r2SCAN+rVV10 gives ScPoI (space group Pmmn) a hull distance of 11 meV per atom, a cohesive energy of 3.95 eV/atom, a ρ_calc of 6.06 g cm⁻³ and a DFT+SOC formation energy of -1.175 eV/atom.
r²SCAN gives Pd9CuIn2 (space group P4/mmm) an ε″ (interband, 0.5 eV) of 134, an ε″ (interband, 0.75 eV) of 58, an ε″ (interband, 1 eV) of 32, an ε″ (interband, 1.25 eV) of 29, an ε″ (interband, 1.5 eV) of 24 and an ε″ (interband, 2 eV) of 18.